{"formula": "Mn2HgS3", "sg": "Imm2", "xc": "revPBE", "magnetic moment per atom [μB/atom]": 1.67}